formula  space group  system  method  result
CsSbCl6 (caesium hexachloroantimonate)  R-3, no. 148  -  DFT-HSE06  calculated direct gap Eg,dir 3.447 eV
CaSr5Ge2O2  I4/mmm, no. 139  -  DFT-PBEsol  θD^el 346.5 K
Zr2Hf3S6Se4  P3m1, no. 156  -  r²SCAN+D3(BJ)  lowest ω_opt(Γ) (< 0 if imaginary) 12.88 cm^-1
Cr4NbTa  F-43m, no. 216  -  DFT-PBEsol  lowest ω_opt(Γ) (< 0 if imaginary) 162.7 cm^-1
Ga5P4Sb  Imm2, no. 44  constrained to the In5P4Sb lattice  r²SCANh  calculated band gap 0.0 eV
ZrNi2P2  P-3m1  -  PET-OMAD-S (machine-learned potential)  bulk modulus B 163 GPa
InCu2Sn4  R-3m  +1% biaxial strain in the (11-20) plane  DFT-r2SCAN  electronic density of states near the Fermi level (within about 0.2 eV) 0.373 states/eV per atom; E_strain 1.065 meV atom⁻¹; average in-plane stress (σxx + σyy)/2 (tensile > 0) 0.801 GPa
PdNi3V2  Pmm2, no. 25  -  DFT-r2SCAN  ρ 8.925 g/cm^3; avg. NN distance rNN 2.485 angstrom; a-axis length 2.605 angstrom; lattice parameter b 3.512 angstrom; lattice parameter c 7.817 angstrom; mean bond length at the Ni site for 12-fold coordination 2.548 angstrom
Ti3TaSb2P2  P3m1, no. 156  -  DFT (LDA)  electronic density of states near the Fermi level (within about 0.2 eV) 0.416 states/eV per atom
NiMg2O3  Immm, no. 71  -  MACE-MPA-0 (machine-learned potential)  bulk modulus B 157 GPa
In5PAs4  I-4, no. 82  -  r²SCAN+rVV10  calculated direct gap Eg,dir 0.243 eV
Hf4CoSi  I422  -  DFT-r2SCAN  ρ0λ along c 9.086 10⁻¹⁶ Ω m²